DFT results

According to r2SCAN+rVV10, tetragonal Na2MgSnSe4 (space group #121) has a mean surface energy of the equilibrium morphology of 0.37 J/m2, a proportion of the equilibrium particle surface occupied by the dominant facet type of 38 %, a flatness of the minimum-surface-energy crystal shape of 1, an elongation of the Wulff shape of 2.23, a Wulff crystal sphericity of 0.86 and a formation energy of a 5 nm nanoparticle of -0.969 eV per atom. According to DFT (r2SCAN), delta-BiBO has a formation energy from the elements of -2.31 eV per atom. At the DFT (r2SCAN) level, the (111) face of cubic YScCu4 (space group #216) shows a surface formation energy of 1.39 J/m2. At the r2SCAN-L level, tetragonal CsGaO2 (space group #122) (element: Ga) shows a mean ⁷¹Ga nuclear magnetic shielding of 1551 ppm and a Ga-71 chemical shielding spread between sites of 0 ppm. According to DFT (r2SCAN), beta-V2N (space group P-31m) has a net magnetization of 0.00 μ_B/atom. At the DFT (r2SCAN) level, tetragonal HfZrSe (space group #129) shows a formation energy from the elements of -0.88 eV per atom. According to r2SCANh, triclinic NiGa16Sn7O40 (space group #1) has a net magnetization of 0.00 μ_B/atom. According to r2SCAN+rVV10, rhombohedral Rb8H3O (space group #166) has a D_calc of 2.33 g cm⁻³, a formation energy with respect to competing phases of 62 meV atom⁻¹, a crystal binding energy relative to isolated atoms of 1.77 eV per atom and a DOS(EF) of 0.29 per eV per atom. At the DFT (r2SCAN) level, tetragonal TiMo2Sb (space group #129) shows a volume of 18.8 Å³ per atom. At the r2SCAN+rVV10 level, tetragonal MgHgSn2As4 (space group #82) shows a net magnetization of 0.00 μ_B/atom. At the hybrid DFT (HSE06) level, monoclinic Y4C7 (space group #14) shows a computed band-gap energy of 1.19 eV. At the DFT (r2SCAN) level, orthorhombic Ir7Ga8 (space group #47) shows a formation energy from the elements of -0.44 eV per atom. According to DFT (r2SCAN), La2Y68Th3Mo11O144 (space group P1) has a net magnetization of 0.00 μ_B/atom. According to DFT (r2SCAN), the (001) face of tetragonal TaSiTe (space group #129) (slab: large) has a r2SCAN-calculated fluorine adsorption energy ΔE_F of -0.08 eV. At the r2SCAN+rVV10 level, monoclinic sodium tetrasilicate (Na2Si4O9) (space group #14) shows a mean surface energy of the equilibrium morphology of 0.43 J/m2, a proportion of the equilibrium particle surface occupied by the dominant facet type of 88 %, a flatness of the minimum-surface-energy crystal shape of 1, an elongation of the Wulff shape of 3.88, a Wulff crystal sphericity of 0.68 and a formation energy of a 5 nm nanoparticle of -2.757 eV per atom. At the DFT (r2SCAN) level, the (11-2) surface of Ni5As3 (space group C2/c) (no spin) shows a surface formation energy of 0.78 J/m2. At the r2SCAN+rVV10 level, rhombohedral Li3Y5Te8 (space group #166) shows a bulk modulus B0 of 46 GPa. According to hybrid DFT (HSE06), tetragonal ordered Mg0.5Zn0.5O (space group #123) has a volume of 9.5 Å³ per atom. At the DFT (r2SCAN) level, orthorhombic Ni8Cu3Ga4Ge4 (space group #38) shows a G of 68 GPa and an elastic modulus of 177 GPa. According to r2SCAN+rVV10, monoclinic CsRbNi12In14 (space group #10) has an elongation of the Wulff shape of 1.01, a flatness of the minimum-surface-energy crystal shape of 9.06, a proportion of the equilibrium particle surface occupied by the dominant facet type of 83 %, a mean surface energy of the equilibrium morphology of 0.30 J/m2 and a Wulff crystal sphericity of 0.46. At the r2SCAN+rVV10 level, the (211) surface of MgSnBi2 (space group I-42d) shows a surface formation energy of 0.50 J/m2. According to DFT-PBEsol, orthorhombic CeSnGe (space group #63) has a volume of 23.9 Å³ per atom. According to r2SCAN+rVV10, Cs3Bi2Ta3O12 (space group P21/m) has a formation energy from the elements of -2.45 eV per atom. According to hybrid DFT (HSE06), orthorhombic Be4SiN4 (space group #58) has a volume of 7.4 Å³ per atom. According to HSE06+D3, trigonal Hg3SiS2F6 (space group #164) has a formation energy from the elements of -1.95 eV per atom. At the HSEsol level, monoclinic RbKNaInCl6 (space group #4) shows a formation energy from the elements of -1.76 eV per atom. According to r2SCAN+rVV10, monoclinic BaAgAsS3 (space group #14) has a D_calc of 4.71 g cm⁻³, a formation energy with respect to competing phases of 22 meV atom⁻¹ and a crystal binding energy relative to isolated atoms of 3.93 eV per atom. According to DFT (r2SCAN), orthorhombic TiW2N5 (space group #63) has a volume of 11.9 Å³ per atom. At the DFT (r2SCAN) level, orthorhombic Zn9GeS10 (space group #20) shows a D_calc of 4.08 g cm⁻³, a formation energy with respect to competing phases of 37 meV atom⁻¹ and a crystal binding energy relative to isolated atoms of 3.21 eV per atom. At the r2SCAN+rVV10, without spin-orbit coupling, over all directions level, ilmenite-type lithium metaarsenate shows a CBM effective mass of 0.56 m0. According to DFT (r2SCAN), orthorhombic germanium(IV) sulfide (GeS2) (space group #72) has a D_calc of 2.67 g cm⁻³, a formation energy with respect to competing phases of 29 meV atom⁻¹ and a crystal binding energy relative to isolated atoms of 3.64 eV per atom. Experiment gives GeS2 (orthorhombic, Fdd2) a density of 2.94 g/cm³ (287 K). Experiment gives GeS2 (phase not stated) a cohesive energy of 3.63 eV per atom (heats of formation). According to DFT (r2SCAN), rhombohedral Co2Ga2GeAs (space group #160) has a net magnetization of 0.00 μ_B/atom.